* fluorinated α-Al2O3(0001), with 15.3 F per nm², reaction Al* + 3 F* + Hdmae(g) → Al vacancy + AlF2(dmae)(g) + HF(g) (dmae = 2-dimethylaminoethoxide) at a top Al atom (originally bonded to 3 O and 3 F), 1.37 nm² cell: HSE06-D3(BJ)//r2SCAN+rVV10 (remark: r2SCAN+rVV10 missed its lab check on which materials etch) overall ΔE per removed atom 3.72 eV